First-principles data

compound & space group & case & theory & remark & result \\
\hline
AgTiGe & - & (101̄0)-oriented slab, ~12 Å thick, indexed on the ordered crystal's axes, outermost Ag replaced by Zn & DFT-PBE & - & density of states within about 0.2 eV of the Fermi level 0.677 states/eV per atom; spin polarisation near the Fermi level -6.94 %; largest spin moment on one atom 0.415 μB \\
rhombohedral Bi & R-3m & (0001) surface, 15.5 Å film & DFT-PBEsol & doubtful & density of states within about 0.2 eV of the Fermi level 0.143 states/eV per atom \\
(001)-oriented B27 FeB surface & - & 6.0-Å-thick slab & DFT-PBE & - & density of states within about 0.2 eV of the Fermi level 0.620 states/eV per atom; spin polarisation near the Fermi level -35.61 %; largest spin moment on one atom 2.035 μB \\
(110)-oriented tetragonal WSi₂ surface & I4/mmm & 6.8-Å-thick slab & DFT-PBE & - & density of states within about 0.2 eV of the Fermi level 0.697 states/eV per atom \\
1T-TiSe₂ & - & 2D slab, 2L & r2SCAN+D3(BJ) & - & density of states within about 0.2 eV of the Fermi level 0.235 states/eV per atom \\
(0001)-oriented D019 WIr₃ surface & P6₃/mmc & 4.4-Å-thick slab & rev-vdW-DF2 & doubtful & density of states within about 0.2 eV of the Fermi level 1.175 states/eV per atom \\
(0001)-oriented alpha-Ti surface & P6₃/mmc & 9.2-Å-thick slab & DFT-PBE & - & density of states within about 0.2 eV of the Fermi level 1.669 states/eV per atom \\
(001)-oriented CrB-type TaB surface & - & 9.4-Å-thick slab & DFT-PBE & - & density of states within about 0.2 eV of the Fermi level 0.276 states/eV per atom \\